compound	space group	system	method	remark	highest optical phonon frequency at Γ [cm⁻¹]
Al6Ga2Ni	P-62m, hexagonal	-	hybrid DFT (HSE06)	without LO-TO splitting	326
ScZrN2	P4/mmm	-0.5% uniaxial strain along [110]	hybrid DFT (HSE06)	without LO-TO splitting	534